Calculated properties

DFT (r2SCAN) predicts that FeCoSb4 (P2/m) has a magnetization of 0.013 T and a spin polarization ratio at the Fermi level of -52 %.

r2SCAN+U predicts that Ca2Cu(PO4)2 (C2/m) has a site-averaged Cu spin moment (incl. induced contributions) of 1 Bohr magnetons.

r2SCAN+U predicts that Cs₂MgVF₆ (Fm-3m) has an energy above the ground-state hull of 26 meV atom⁻¹ and a calculated density of 4.98 g/cm³.

DFT (r2SCAN) gives SrZnAsF (P4/nmm) a B0 of 60 GPa.

DFT (r2SCAN) gives the 99Ru Mössbauer spectrum of Ba3LuRu2O9 (P63/mmc) a δ(Ru) relative to metallic Ru of -0.08 mm/s, a Ru Mössbauer quadrupole coupling constant e²qQ of -0.72 mm/s, a principal EFG component Vzz at the Ru site of -9.30 ×10²¹ V/m² and an asymmetry parameter η of the Ru EFG tensor of 0.00.

r2SCAN+rVV10 gives SbPO₂F₆ (P-1) a stiffness matrix element C45 of 1.6 GPa, a stiffness matrix element C46 of -1.1 GPa and a stiffness matrix element C56 of -0.9 GPa.

r2SCAN shifted to the HSE06 gap predicts that SrCaB₂O₅ (Pbca) has a long-wavelength refractive index of 1.65, a high-frequency dielectric constant of 2.72, a refractive index at a wavelength of 589 nm of 1.66, a Δn (long-wavelength limit) of 0.032, a refractive-index anisotropy at 589 nm of 0.033 and a V-number of 66.

r2SCAN+rVV10 gives AgGa₂Se₄ (I-4) a per-atom electron population of the occupied Ag(4d) states of 9.7, an occupied Ag 4d band centre relative to EF of -3.47 eV, a per-atom electron population of the occupied Ga(4s) states of 1.0, an occupied Ga 4s band centre relative to EF of -7.07 eV, a per-atom electron population of the occupied Ga(4p) states of 1.8 and a per-atom electron population of the occupied Se(4p) states of 4.5.

DFT (r2SCAN) gives Li6Nd(BO3)3 (P21/c) (remark: 4f levels left out) a calculated band gap of 5.17 eV.

r2SCAN shifted to the HSE06 gap gives calcite-type aluminium orthoborate (R-3c) a refractive index at 589 nm (E ⊥ c) of 1.74 and a c-axis refractive index at 589 nm of 1.67.

DFT (r2SCAN) predicts that V14CrIr (Cmmm) has a Cr-site μ_spin magnitude (incl. SOC) of 1.04 Bohr magnetons and a spin contribution to the total magnetic moment with SOC of 0.68 μB per formula unit.

r2SCAN+U predicts that Cr₃Ta₈O₂₄ (Pmm2) has a ρλ figure of merit along the worst transport axis of 893 ×10⁻¹⁶ Ω m² and a transport spin polarization Pt of 1 %.

r2SCAN+U gives Fr2MnF5 (P4/mmm) a magnetic transition temperature (MFA) of 137 K and a Weiss temperature θW of -139 K.

hybrid DFT (HSE06) gives Ag₄AuBr₅ (R3m) a calculated band gap of 1.17 eV.

DFT (r2SCAN) predicts that SrCaZrTiO₆ (F-43m) has an average Bader charge of Sr of 1.64 e, an average Bader charge of Ca of 1.66 e, an average Bader charge of Zr of 2.63 e, an average Bader charge of Ti of 2.37 e and an average Bader charge of O of -1.38 e.

r2SCAN+U predicts that CsRa2Co2F9 (R3m) has a separation of the two highest valence bands in the VBM spin channel of 0.00 eV and an energy distance to the opposite-spin VBM of 0.02 eV.

DFT (r2SCAN) predicts that SrAg₄Si₂ (Cmmm) has a shear modulus of 35.7 GPa, an elastic modulus (E) of 93.5 GPa, a ν of 0.31, a calculated density of 7.04 g/cm³, an incompressibility K of 81.4 GPa and a universal anisotropy index (5G_V/GR + KV/KR − 6) of 0.82.

r2SCAN + SOC gives TaVO₅ (P4/n) a SOC-induced valence-band spin splitting of 0.00 meV, a valence-band linear Rashba/Dresselhaus spin-splitting coefficient of 0.00 eV Å, a SOC-induced conduction-band spin splitting of 0.00 meV and a conduction band spin splitting parameter αc of 0.00 eV Å.

DFT (r2SCAN) predicts that Rb3HSe2O8 (C2/c) has an avg. Bader vol. (Rb) of 25.8 Å^3, an avg. Bader vol. (H) of 1.2 Å^3, an avg. Bader vol. (Se) of 8.6 Å^3 and an avg. Bader vol. (O) of 18.0 Å^3.

DFT (r2SCAN) predicts that RuPd₃As₂ (Ibam) has a B0 of 147 GPa.

DFT (r2SCAN) gives HfCoNi₂ (P4/mmm) a magnetization of 0.19 T and a spin polarization ratio at the Fermi level of -89 %.

DFT (r2SCAN) gives Y₂Ir₄Ga₃Sn (P-4m2) a cell volume per atom of 18.7 Å³/atom.

DFT (r2SCAN) predicts that Ti₅Co (P6₃/mmc) has an average Co spin magnetic moment within the atomic sphere of 0.40 Bohr magnetons.

r2SCAN+U+rVV10 predicts that TlMgFeCl₅ (C2/c) has a separation of the two highest valence bands in the VBM spin channel of 0.00 eV.